Computed values

Formula & Space group & System & Functional & Remark & Result & observed \\
\hline
Pt & R3̄m, rhombohedral & - & r²SCAN & without LO-TO splitting & highest-frequency Γ mode without LO–TO splitting 158 cm-1 & - \\
TiNb₂ & P6₃/mmc, hexagonal & - & HSE06 & - & density of electronic states g(E) within roughly 0.4 eV on either side of the Fermi level 0.900 states/eV per atom; highest zone-center phonon frequency of the computed cell 315.6 cm-1 & - \\
LaBi₂O₄Br & P4/mmm, tetragonal & [100] axis strained uniaxially by +1.6% & r²SCAN+D3(BJ)-ATM & without LO-TO splitting & highest-frequency Γ mode without LO–TO splitting 511 cm-1 & - \\
KScTe2 & R3m & - & HSE06 & - & calculated E_gap 1.7 eV & - \\
KF₂H & P6₃/mmc, hexagonal & - & r²SCAN & - & mass per unit volume 1.908 g/cc; average nearest-neighbor distance 1.516 angstrom; unit cell dimension a 4.041 angstrom; c-axis length 9.611 angstrom; mean bond length between the K site and its 6 nearest neighbours 2.655 angstrom & KF2H (I4/mcm): density = 2.37 g/cm³ \\
CrAu₃ & Pm3̄m, cubic & - & HSE03 & not the ground state & calculated E_gap 0.0 eV & - \\
Y₄N₃ & I4/mmm, tetragonal & - & r²SCAN+SOC & - & ΔEf -1.6 eV atom⁻¹ & - \\
TaCuGa₂ & P4/mmm, tetragonal & - & PBEsol & - & ΔEf -0.2 eV atom⁻¹ & - \\